{"formula": "Ga6 K1 Pt1", "sg": "P4/mmm", "xc": "r²SCAN+rVV10", "density [g/cm³]": 6.96, "energy above competing phases [meV/atom]": 10, "cohesive energy [eV/atom]": 3.51, "states at Fermi level [per eV per atom]": 0.27}
{"formula": "Sr2NbO4", "sg": "I4/mmm", "xc": "r²SCAN+rVV10", "density [g/cm³]": 5.44, "energy above competing phases [meV/atom]": 22, "cohesive energy [eV/atom]": 6.25, "states at Fermi level [per eV per atom]": 0.23}
{"formula": "He1 Hf3 N6 Sc2", "sg": "C2/m", "xc": "r²SCAN", "density [g/cm³]": 8.48, "cohesive energy [eV/atom]": 6.38}
{"formula": "Bi2TeS2", "sg": "R-3m", "xc": "rev-vdW-DF2", "density [g/cm³]": 7.01, "energy above competing phases [meV/atom]": 19}
{"formula": "CaIrO3", "sg": "P21/c", "case": "no spin", "xc": "r²SCAN", "density [g/cm³]": 8.20, "cohesive energy [eV/atom]": 5.40}
{"formula": "Al1 Fe4 Mn1", "sg": "Pmma", "xc": "r²SCAN", "density [g/cm³]": 6.86, "energy above competing phases [meV/atom]": 47, "cohesive energy [eV/atom]": 4.34, "states at Fermi level [per eV per atom]": 0.57}
{"formula": "Cu12 Se24 Si6 Sn1 Sr5", "sg": "C2", "xc": "r²SCANh", "density [g/cm³]": 5.00, "energy above competing phases [meV/atom]": 42}
{"formula": "Al2 Ca1 Na2 O12 P2 Si1", "sg": "I4_1/acd", "xc": "r²SCAN", "density [g/cm³]": 3.51, "energy above competing phases [meV/atom]": 24, "cohesive energy [eV/atom]": 5.74}
{"formula": "Cu16B16OSe31", "sg": "P2", "xc": "r²SCANh", "density [g/cm³]": 5.66, "energy above competing phases [meV/atom]": 37}
{"formula": "Cr1 P1 V1", "sg": "Pnma", "xc": "r²SCAN+rVV10", "density [g/cm³]": 6.08, "energy above competing phases [meV/atom]": 11, "cohesive energy [eV/atom]": 4.73, "states at Fermi level [per eV per atom]": 0.56}
{"formula": "Gd1 K1 O4 Si1", "sg": "Pnma", "xc": "r²SCAN", "density [g/cm³]": 4.61, "energy above competing phases [meV/atom]": 33, "cohesive energy [eV/atom]": 6.12}
{"formula": "Na4 Si18 W11", "sg": "I4/mmm", "xc": "r²SCAN+rVV10", "density [g/cm³]": 8.46, "energy above competing phases [meV/atom]": 66, "cohesive energy [eV/atom]": 5.77, "states at Fermi level [per eV per atom]": 0.21}